Calculated properties

r2SCAN+rVV10 predicts that the reaction CH3* + H* → CH4(g) (recombinative desorption) at an adatom and the nearest rest atom (N-CH3 and In-H) on otherwise H-passivated InN(0001) slab with the 2×2 N-adatom structure (periodic surface cell, 1.30 nm²) (remark: not checked against measurements) has a reaction energy ΔE before by-product desorption, products adsorbed of 1.25 eV.